{"formula": "amorphous SiO₂ with a surface OH density of 4.1 nm⁻²", "case": "gain peak (mostly the symmetric C-H stretch of CH3 bonded to O) in the infrared difference spectrum (after less before, reacting groups only, field normal to the surface, 20 cm-1 line width) of the step O-H* + O-Hf(OMe)3* → (O)2Hf(OMe)2* + MeOH (earlier: Hf(OMe)4 monomer binds at O-H and loses OMe as MeOH), slab model with a cell area of 1.5 nm²", "xc": "r2SCAN+rVV10", "remark": "such values missed their lab check in r2SCAN+rVV10; one small patch, and a learned potential made the glass; the product may have lower forms", "ν̃_harm [cm⁻¹]": 3001}
{"formula": "CuAu-I ordered InGaAs2", "sg": "P-4m2", "case": "Be on Ga's site next to Te on As's site, In and Ga in alternate (001) planes (the real alloy is mostly random), charge 0, Cs symmetry, local vibrational mode: the highest of 3, mainly a stretch of As-Be", "xc": "HSE06 at r2SCAN's lattice", "harmonic wavenumber for a supercell of 64 lattice sites with single-k-point sampling [cm⁻¹]": 488}